Hg₂BeSSe₂ (space group P3m1); PET-MAD-S 1.6 (machine-learned potential); incompressibility: 54 GPa